{"compound": "hydroxylated hexagonal La2O3(0001), with 10.0 OH per nm²", "system": "O atom (bonded to Mo) of intact adsorbed MoO2Cl2, coverage 0.83 per nm²", "method": "r2SCAN ΔSCF on r2SCAN+rVV10 geometries", "remark": "its lab check passed, but had no case like this; one of several forms of this termination; the surface is metastable, as it has a lower form; partly dissociated, with a bond stretched by over 18%; the substrate's O line converged slowly; a bond of the surface opens", "initial-state part of the O 1s shift (relative to the substrate's own line) [eV]": 2.14}